Simulation summary

crystal	symmetry	theory	volume-normalized absorption cross section of a small nanosphere in water (400–700 nm) [μm²/μm³]	volume-normalized absorption cross section of a small nanosphere in water (700–1350 nm) [μm²/μm³]
intermetallic MgNi2Sn	P63/mmc	r²SCAN	20	7.4
Ba2Zn3SnGe4 (barium zinc tin germanide)	P-4m2	r²SCAN	12	4.7
intermetallic Ni2HfGa	P63/mmc	r²SCAN	14	6.9
Sr3Pt4Ga2	C2/m	r²SCAN	19	7.4
intermetallic Y4Cu3Ag	Pmmm	r²SCAN	31	6.6
intermetallic Mg4Ag15In	P4/mmm	r²SCAN	26	0.59
Ni6PtSb	P-6m2	r²SCAN	18	3.8
intermetallic La6PtAg5	Cmmm	r²SCAN	26	8.0